Calculated properties

rutile GeO2, N atom occupying an O lattice site next to a N atom occupying an O lattice site, charge -1, spin 1/2, about C1 symmetry, nucleus: Ge with 5 O at 1.89 to 1.90 Å and 1 N at 1.92 Å, 1.92 Å from the atom with the most spin by PBEsol on HSE06 geometries (remark: the isotropic part lacks core polarization) => isotropic ⁷³Ge hyperfine constant 12.9 MHz, ⁷³Ge axial hyperfine parameter b (defined by A∥ = a + 2b) 0.27 MHz
antipolar orthorhombic (Pbca) ZrO2 with La on 6.25% of the cation sites and H on 3.12% of the anion sites, stress-free, one quasi-random Zr30La2O62H2 cell by r²SCAN+rVV10 => volume per cation 34.25 Å^3